Computed values

We ran r²SCAN on Y2Fe2RhIr2B4 in Fmmm and found that its unscreened intraband plasma energy is 3.16 eV, its lowest unscreened intraband plasma energy over electric-field directions is 2.95 eV, its ħω of the lowest plasmon is 17.97 eV, its α$_s$ (opaque sample) is 48 %, its VLT (10 nm film) is 27 % and its width of the energy range where the principal components of Re ε differ in sign is 0.00 eV. We ran r²SCAN on Ba$_2$SnSbO$_6$ in Fm$\bar{3}$m, No. 225 and found that its unscreened intraband plasma energy is 3.66 eV, its ħω of the lowest plasmon is 1.88 eV, its interband transition threshold is 0.63 eV, its above-plasmon transparency window width is 2.94 eV, its α$_s$ (opaque sample) is 59 % and its VLT (10 nm film) is 95 %. When ScHf$_3$Ge$_4$ in Pm, No. 6 is calculated with r²SCAN, the unscreened intraband plasma energy is 3.43 eV, the lowest unscreened intraband plasma energy over electric-field directions is 2.68 eV, the ħω of the lowest plasmon is 17.92 eV, the α$_s$ (opaque sample) is 47 %, the VLT (10 nm film) is 26 % and the width of the energy range where the principal components of Re ε differ in sign is 0.00 eV. When TiFe$_3$ in Cmcm, No. 63 is calculated with r²SCAN, the unscreened intraband plasma energy is 4.70 eV, the lowest unscreened intraband plasma energy over electric-field directions is 4.46 eV, the ħω of the lowest plasmon is 7.36 eV, the α$_s$ (opaque sample) is 43 %, the VLT (10 nm film) is 21 % and the width of the energy range where the principal components of Re ε differ in sign is 0.00 eV. We ran r²SCAN on K$_3$Os$_2$P$_3$ in P2$_1$/m, No. 11 and found that its unscreened intraband plasma energy is 1.54 eV, its lowest unscreened intraband plasma energy over electric-field directions is 0.42 eV, its ħω of the lowest plasmon is 6.22 eV, its α$_s$ (opaque sample) is 68 %, its VLT (10 nm film) is 57 % and its width of the energy range where the principal components of Re ε differ in sign is 0.00 eV. When ThMgIr$_4$ in F$\bar{4}$3m, No. 216 is calculated with r²SCAN, the unscreened intraband plasma energy is 2.51 eV, the ħω of the lowest plasmon is 14.32 eV, the plasmonic figure of merit −ε′/ε″ at 633 nm is 0.15, the α$_s$ (opaque sample) is 36 %, the VLT (10 nm film) is 14 % and the interband ε$_2$ averaged over 800–2500 nm is 63. When ZrVZn$_4$ in F$\bar{4}$3m, No. 216 is calculated with r²SCAN, the unscreened intraband plasma energy is 2.48 eV, the ħω of the lowest plasmon is 14.42 eV, the α$_s$ (opaque sample) is 43 %, the VLT (10 nm film) is 16 % and the interband ε$_2$ averaged over 800–2500 nm is 29. When silicon hexaboride in R$\bar{3}$m, No. 166 is calculated with r²SCAN, the unscreened intraband plasma energy is 3.12 eV, the lowest unscreened intraband plasma energy over electric-field directions is 1.34 eV, the α$_s$ (opaque sample) is 63 %, the VLT (10 nm film) is 64 %, the width of the energy range where the principal components of Re ε differ in sign is 0.30 eV and the interband ε$_2$ averaged over 800–2500 nm is 11.